DFT results

Within DFT (r2SCAN), Cr substituting for Mo (next to 3 Se and 3 Te) in a sheet of TaMoSe3Te (1 in 6) is found to have a cell length a of 3.455 Å, a b of 11.91 Å, a separation of the outermost nuclei along the surface normal of 3.868 Å, a mean dopant-site bond length (CN = 6) of 2.614 Å and a per-atom area change ΔA/A0 of 0.258 %.

The Mn_Co defect in CoSr₂TeO₆ [P2₁/c] (1 in every 4 substituted) was studied in CAM-B3LYP, where its computed max. energy gap near EF equals 5.304 eV, its computed occupied-unoccupied gap equals 5.304 eV, its net magnetic moment of the simulation cell (spin only) equals 14 Bohr magnetons and its maximum site-projected spin moment equals 4.364 Bohr magnetons.

The (110) facet of hafnium nickel germanide HfNiGe [F4̄3m] (10.2 Å thick film) was studied in r2SCAN+rVV10, where its surface energy σ equals 2.63 J m⁻².

the magnesium cadmium zinc oxide MgCdZn₈O₁₀ [Cmmm] was studied in DFT-PBEsol (remark: doubtful: it relaxed to a cell whose proportions differ from the given one's by over 8%), where its V/N equals 10.1 A^3/atom.

Within SCAN, the (112̄0) facet of mercury lead oxide HgPbO₃ [R3̄] (11.6 Å thick film) (remark: doubtful: it includes the strain energy of another functional's geometry) is found to have a surface energy σ of 0.88 J m⁻².

Within DFT-PBEsol, the Cs_Ba defect (next to 4 Cl and 2 Si) in Ba₄SiCl₄ [C2/m] (1 in every 12 substituted) is found to have a computed occupied-unoccupied gap of 0.000 eV and a computed max. energy gap near EF of 0.372 eV.

The Na_Ta defect in L12 Rh₃Ta [Pm3̄m] (1 in every 8 substituted) was studied in hybrid DFT (HSE06), where its substitution energy equals 4.14 eV.

Within BEEF-vdW, the Hg_In defect (next to 2 N) in In₅NAs₄ [Imm2] (1 in every 15 substituted) (remark: doubtful: it includes the strain energy of another functional's geometry) is found to have a substitution energy of 1.38 eV.